Simulation summary

Formula & Space group & Functional & Result \\
\hline
CeK3Pu2S6 & C2/m, no. 12 & r2SCAN+rVV10 shifted to the HSE06 gap & computed optical absorption onset relative to Eg 0.41 eV; photon energy at which the direct absorption coefficient reaches 10 μm⁻¹ 3.86 eV; optical absorption coefficient for vertical transitions at a wavelength of 589 nm 0.00 per μm; ideal solar cell efficiency for a 0.5 μm thick absorber with direct absorption only 6.9 % \\
CCr2Ge2Y2 & C2/m, no. 12 & r2SCAN & Y 4d orbital occupancy per atom 2.0; Cr 3d orbital occupancy per atom 5.0; mean energy of the filled chromium 3d states measured from the Fermi level -2.36 eV; Ge 4s orbital occupancy per atom 1.3; mean energy of the filled germanium 4s states measured from the Fermi level -9.16 eV; Ge 4p orbital occupancy per atom 3.1 \\
Mn2Cu3Au4 & C2/m & r2SCAN & volume per atom 15 Å3/atom \\
AlO6TaTi & P-31c, no. 163 & r2SCAN & valence-band separation Ev1 − Ev2 0.09 eV \\